Simulation summary

| Compound | Symmetry | Theory | Result |
|---|---|---|---|
| Sr2SnSbP | P21/m, No. 11 | r2SCAN+rVV10 | average volume per atom 33 Å^3/atom |
| K2NaScI6 | R3 | r2SCAN+rVV10 | avg. Bader vol. (K) 24.2 Å^3; avg. Bader vol. (Na) 9.9 Å^3; avg. Bader vol. (Sc) 11.4 Å^3; avg. Bader vol. (I) 54.2 Å^3 |
| Mg2IrGa3 | P63/mmc | r2SCAN meta-GGA | interband imaginary permittivity ε″ at 3 eV 18; interband imaginary permittivity ε″ at 5 eV 11 |
| La4Ge2N | Cmce, No. 64 | r2SCAN meta-GGA | small-sphere absorption in water over the 400–700 nm range 14 μm²/μm³; small-sphere absorption in water over the 700–1350 nm range 6.0 μm²/μm³ |